Y6Ge2RuS14 (space group P3); r2SCANh; net magnetic moment μ: 0.00 μB/atom